formula & symmetry & case & functional & lowest of the three local vibrational mode energies of Ar (host atoms fixed) [meV] & intermediate ħω of the three localized Ar modes in a rigid host lattice [meV] & highest vibrational mode energy ħω of Ar (host atoms fixed) [meV] \\
\hline
ruthenium monosilicide (RuSi) & Pm$\bar{3}$m & Ar interstitial, lowest-energy site, Ar kicks out Si and occupies its site, Ar coordinated by 8 Ru and 7 Si, host Si displaced off-lattice & r²SCAN & 32 & 36 & 37 \\